When Pca2₁ ZrO$_2$ with Sr on 6.25% and Ta on 12.5% of the cation sites (stress-free, one quasi-random Zr26Ta4Sr2O64 cell) is calculated with r2SCAN+rVV10, the mean static permittivity (at fixed strain) is 28.5, the static permittivity along the long axis a (at fixed strain) is 22.4, the static permittivity along b (at fixed strain) is 32.0 and the static permittivity along the polar axis c (at fixed strain) is 31.1.